CHGNet 0.3.0 (machine-learned potential) gives Ge3Si (P21/m) (-2% biaxial strain in the (001) plane) an energy relative to the unstrained cell of 3.518 meV/atom and a mean in-plane stress, positive in tension of -1.194 GPa.

HISS predicts that Sn2NiSrGe (I4mm) has a volume of 22.2 Å³ per atom.

LDA gives GaSn3 (Pm-3m) (on the lattice of Cu3Ga) a density of states within about 0.2 eV of the Fermi level of 0.383 states/eV per atom.

optB86b-vdW predicts that C8H6N2O2S4 (P-1) has a mean electron effective mass of 1.07 electron masses.